Computed values

hexagonal titanium iron arsenide TiFeAs in P6̄2m / DFT-LDA (remark: doubtful: it includes the strain energy of another functional's geometry) / E_f -0.81 eV/atom
trigonal Co-Pt-Ir compound Co₈PtIr in P3m1 / SevenNet-0 (machine-learned potential) / E_f 0.05 eV/atom
MgLaNi2Bi2 in P-3m1 / mBEEF / E_f -0.48 eV/atom
cubic Pt-Cd compound PtCd₇ in Fm3̄m / SevenNet-l3i5 (machine-learned potential) / E_f -0.07 eV/atom
rhombohedral scandium gallium aluminum phosphide Sc₃GaAl₃P₇ in R3m / GGA-PBEsol / E_f -0.65 eV/atom
orthorhombic Ru-Pt-Al compound Ru₂PtAl₃ in Cmmm / r2SCAN meta-GGA / E_f -0.95 eV/atom
tetragonal Ti₂TaNbRu₂Al₁₀ in I4/mmm / GGA-PBEsol / E_f -0.31 eV/atom
orthorhombic Ba-Sn-Bi compound Ba₂SnBi₂ in Cmc2₁ / GGA-PBEsol / E_f -0.74 eV/atom
monoclinic strontium tantalum oxide Sr₂Ta₂O₇ in C2/m / GGA-PBEsol / E_f -3.04 eV/atom
hexagonal La-Pt-Ni-Pd compound La₂Pt₈NiPd in P6₃/mmc / GGA-PBEsol / E_f -0.69 eV/atom
trigonal GaAlNSb in P3m1 / r2SCAN meta-GGA / E_f 0.01 eV/atom
Cu2CdSnSe3Te in Aem2 / GGA-PBEsol / E_f -0.29 eV/atom
Ca4NiO6 in R-3c / r2SCAN meta-GGA / E_f -2.66 eV/atom
orthorhombic cadmium mercury selenide CdHgSe₂ in Imma / GGA-PBEsol / E_f -0.29 eV/atom
tetragonal scandium indium gallium nitride Sc₄In₂GaN₇ in I4mm / r2SCAN meta-GGA / E_f -1.23 eV/atom
monoclinic Mg₂Zn₂TeS₃ in Cm / MACE-MPA-0 (machine-learned potential) / E_f -0.99 eV/atom
PbWS2Se2 in P-3m1 / TM (remark: doubtful: it includes the strain energy of another functional's geometry) / E_f -0.11 eV/atom
trigonal In₂Ga₄P₃Sb₃ in P3m1 / GGA-PBEsol / E_f -0.14 eV/atom
tetragonal lead tin zirconium oxide Pb₂SnZr₃O₉ in P4/mmm / r2SCAN+rVV10 (remark: doubtful: it includes the strain energy of another functional's geometry) / E_f -2.70 eV/atom
tetragonal BeCdSiO₄ in I4̄ / SevenNet-0+D3(BJ) (machine-learned potential) / E_f -2.39 eV/atom
hexagonal Ti-Cu-Ga compound Ti₆CuGa₂ in P6̄2m / r2SCAN meta-GGA / E_f -0.30 eV/atom
orthorhombic Co-Cu-Al compound Co₃Cu₃Al₂ in Amm2 / PET-OMat-S (machine-learned potential) / E_f -0.17 eV/atom
monoclinic Ga₅Al₃N₆As₂ in Cm / r2SCAN meta-GGA / E_f -0.65 eV/atom
monoclinic PtGeNiSi₃ in Pm / SevenNet-0 (machine-learned potential) / E_f -0.28 eV/atom